DFT results

Compound & Space group & Case & experiment & Method & Remark & Result \\
\hline
HfS3 & P21/m & - & - & DD-r2SCANH with spin-orbit coupling & - & smallest vertical gap relative to the band gap E$_{g}$, both from DD-r2SCANH 0.05 eV \\
Cu2HfGa & Fm-3m & - & - & DFT (r2SCAN) & - & root-mean-square band velocity at E$_{F}$ 8.61 10⁵ m/s; plasma frequency ω$_{p}$ along a 5.97 eV; b-axis plasma frequency 5.97 eV; ħω_p,c 5.97 eV \\
antifluorite dimagnesium silicide & - & - & band gap 0.78 eV (antifluorite) & r2SCAN+rVV10 & - & calculated bandgap 0.41 eV \\
magnesium vanadium oxide Mg$_{3}$VO$_{4}$ & P2/c & - & - & Boltzmann equation in r2SCAN+U & without scattering by spins & κ$_{L}$,max/κ$_{L}$,min at 300 K from the r²SCAN+U phonon BTE 1.34; lowest directional κ$_{L}$ at 300 K (r2SCAN+U, phonon BTE) 19.63 W/m·K; orientation-averaged phonon thermal conductivity at T = 300 K from r²SCAN+U Boltzmann transport calculations 23.20 W/m·K; orientationally averaged lattice contribution to the thermal conductivity for a crystallite size of 20 nm at 300 K (DFT+U, r2SCAN functional) 8.6 W/m·K \\
bismuth indium sulfide BiInS$_{3}$ & Pnma & (0 0 1) surface & - & r2SCAN+rVV10 & - & ionization potential (IP) 6.18 eV \\
Th-Co-Ni compound ThCo$_{2}$Ni$_{3}$ & Cmmm & (2 2 1) surface & - & DFT (r2SCAN) & - & WF 3.86 eV \\
Ag2 As1 Cu1 S4 & I$\bar{4}$ & - & - & DFT (r2SCAN) & - & ion-clamped dielectric constant 9.96; frequency of the softest optical mode at the Brillouin-zone center 20 cm⁻¹; ω$_{max}$(Γ) with LO–TO splitting 363 cm⁻¹; average frequency ω$_{avg}$ of the polar lattice vibrations 72 cm⁻¹ \\
FeAsS & P21/c & - & density 6.162 g/cm³ (arsenopyrite, X-ray density) & DFT (r2SCAN) & - & D$_{calc}$ 6.34 g/cm^3; cohesive energy 3.86 eV atom⁻¹ \\
Cd4 O1 S3 & P$\bar{4}$3m & temperature: 300, grain: 20, mass of: S, mass: 79.0 & - & Boltzmann equation in the hybrid HSE06, with S's mass set to 79 & - & average κ$_{L}$ at 300 K (HSE06 BTE, one element's mass modified) 5.49 W/m·K; phonon thermal conductivity κ$_{ph}$ in the best heat-conducting direction at 300 K from HSE06 Boltzmann transport, with the mass of one atomic species altered 5.49 W/m·K; phonon thermal conductivity κ$_{ph}$ in the lowest-κ direction at 300 K, from the Boltzmann equation with the HSE06 hybrid functional and a modified mass for one element 5.49 W/m·K; κ$_{L}$,max/κ$_{L}$,min at 300 K (HSE06 phonon BTE, mass of one element altered) 1.00; average κ$_{L}$ without isotope scattering at 300 K (HSE06 BTE, one element's mass modified) 5.55 W/m·K; mean relative phonon linewidth at 300 K (BTE, HSE06, one element's mass changed) 1.91 % \\
Sc-Nb-Ru compound ScNbRu$_{2}$ & Fm$\bar{3}$m & - & - & G0W0@r2SCAN & - & hot-electron lifetime at 2 eV (G0W0) 11.5 fs; G0W0 electron inelastic scattering length at 2 eV 3.4 nm; G0W0 electron inelastic scattering length at 5 eV 1.0 nm; G0W0 hole lifetime at 2 eV 20.6 fs; inelastic mean free path (IMFP) of 2 eV holes from G₀W₀ 7.6 nm \\
strontium phosphide SrP & P$\bar{6}$2m & - & - & BSE on r2SCAN & - & phosphorus K-edge XANES linear dichroic signal 0.56 Mb; Bethe-Salpeter exciton binding energy E$_{b}$ of the first P 1s absorption peak 0.6 eV \\
hexagonal dicobalt germanide & - & - & density 8.91 g/cm³ (hexagonal) & DFT (r2SCAN) & - & D$_{calc}$ 9.16 g/cm^3; decomposition energy (negative if stable) 138 meV atom⁻¹; cohesive energy 4.38 eV atom⁻¹; DOS(E$_{F}$) 0.62 per eV per atom \\
Mg5Ga2 & Ibam & - & formation enthalpy -76.3 kJ/mol (referred to solid Mg and solid Ga) & DFT (r2SCAN) & - & enthalpy of formation -0.14 eV atom⁻¹ \\
Sr2SbBr & R-3m & temperature: 900, bands: hse06, carriers: holes, doping: 19 & - & perturbation theory (r2SCAN) & - & AMSET input high-frequency relative permittivity 5.7 \\
Na4 O6 Te1 Zn1 & C2 & - & - & HSE06, with r2SCAN's spin-orbit correction & - & calculated bandgap of the photodiode absorber 4.05 eV \\
GdV2O4 & I41/amd & - & - & DFT (r2SCAN) & - & shear modulus G 76 GPa; Young's modulus (Y) 199 GPa \\
Ba2NiRuO6 & Fm-3m & - & - & r2SCAN, with independent particles & - & k$_{film}$(193 nm) 0.52; n$_{film}$(193 nm) 1.58; film thickness required to reach an optical density of 3 at 193 nm 206 nm \\
GaS & R3m & (0001) surface & - & DFT (r2SCAN) & - & E$_{surf}$ 0.03 J/m2 \\
As1 Mg1 P1 Sn1 & Cc & - & - & r2SCANh & - & volume per atom 26.1 Å³/atom \\
hafnium selenide HfSe$_{5}$ & Cmcm & (0 1 0) surface & - & DFT (r2SCAN) & - & ionization potential (IP) 5.29 eV \\
potassium cadmium arsenide KCdAs & P4/nmm & - & - & evGW0 & - & calculated bandgap 1.00 eV \\
Be2 Ge1 Sb4 Sn1 & I$\bar{4}$ & - & - & AMSET without the carriers' screening of phonons (r2SCAN's bands fitted to HSE06's, with spin-orbit coupling) & - & μ$_{n}$ at 900 K from AMSET 256 cm² V⁻¹ s⁻¹; AMSET thermopower at n = 10¹⁹ cm⁻³ and T = 900 K -292 μV K⁻¹; μ$_{e}$ (AMSET, 900 K, second-best axis) 318 cm² V⁻¹ s⁻¹; intrinsic electron–polar-phonon scattering rate at 900 K 15.9 per ps; fraction of electron scattering due to polar phonons in the pure crystal at 900 K 87 %; AMSET n-type conductivity at 900 K for n = 10¹⁹ cm⁻³ 327 S/cm \\
Gd3CuO6 & P-1 & - & - & DFT (PBEsol) & - & largest atom-resolved magnetic moment 6.77 μ_B; μ_0M_s 0.00 T; E(lowest non-FM order) − E(FM) -7 meV per magnetic atom \\
Ca2W3O8 & Cm & - & - & r2SCAN+U & - & volume per atom 12.6 Å³/atom \\
Ag2SiTe2S & Cmc21 & - & - & hybrid DFT (HSE06) & - & calculated bandgap 1.30 eV \\
Mg4Te3Se & P-4m2 & - & - & Boltzmann equation in r2SCAN+rVV10 & - & off-diagonal share of the lattice thermal conductivity at 300 K from r2SCAN Boltzmann transport 0.70 %; r2SCAN Boltzmann-transport lattice thermal conductivity anisotropy (highest/lowest direction) at 300 K 1.26; worst-direction phonon thermal conductivity k$_{ph}$ at 300 K (Boltzmann transport, r2SCAN) 8.45 W/m·K; mean relative spectral width of the phonon modes at 300 K from Boltzmann transport theory at the r²SCAN level 0.78 %; direction-averaged lattice contribution to the thermal conductivity at 300 K from Boltzmann transport theory at the r2SCAN level 9.93 W/m·K; r²SCAN+rVV10 κ$_{l}$,avg at T = 300 K and grain size d = 20 nm 2.36 W/m·K \\
Sc5Ag3 & P4/mmm & - & - & DFT (r2SCAN) & - & volume per atom 21.2 Å³/atom \\
AlSbO4 & Cmmm & - & - & Boltzmann equation in r2SCAN & - & off-diagonal share of the lattice thermal conductivity at 300 K from r2SCAN Boltzmann transport 0.60 %; r2SCAN Boltzmann-transport lattice thermal conductivity anisotropy (highest/lowest direction) at 300 K 2.03; worst-direction phonon thermal conductivity k$_{ph}$ at 300 K (Boltzmann transport, r2SCAN) 28.56 W/m·K; mean relative spectral width of the phonon modes at 300 K from Boltzmann transport theory at the r²SCAN level 0.76 %; directionally averaged lattice contribution to the thermal conductivity at 300 K (DFT, r2SCAN) 44.7 W/m·K \\
β-trimagnesium diarsenide (0001) & P$\bar{3}$m1 & - & - & DFT (r2SCAN) & - & E$_{surf}$ 0.69 J/m2 \\
TiSnO4 & Cmmm & - & - & DD-r2SCANH with spin-orbit coupling & - & calculated bandgap 3.98 eV \\
C49 hafnium disilicide & - & - & - & Ziman's formula (on r2SCAN's electron-phonon coupling, with PBEsol's spin-orbit correction) & - & phonon-limited TCR at 300 K 0.402 % per K \\
cadmium zinc oxide Cd$_{2}$ZnO$_{3}$ & Imm2 & - & - & hybrid DFT (HSE06) & - & calculated bandgap 1.26 eV \\